DFT results

Compound & Symmetry & System & experiment & Theory & Result \\
\hline
Ti2Cr & Cmcm & -1.5% biaxial strain in the (001) plane & - & DFT-PBEsol & density of states within about 0.2 eV of the Fermi level 1.304 states/eV per atom; energy relative to the unstrained cell 3.585 meV/atom; mean in-plane stress, positive in tension -3.105 GPa \\
triclinic Cu$_2$GaBTeSe$_3$ & P1 & - & - & DFT-PBEsol & longitudinal speed of sound in a polycrystal 4.627 km/s; transverse speed of sound in a polycrystal 2.490 km/s; elastic Debye temperature 304.4 K \\
HgTe & F-43m & +1% biaxial strain in the (110) plane & unstrained HgTe (zincblende, F-43m): band gap 0.0 eV (298 K, zero-gap, direct) & DFT-HSE06 & calculated band gap 0.00 eV \\
L10 VIr & P4/mmm & - & - & RPA@r2SCAN & formation energy -0.53 eV per atom \\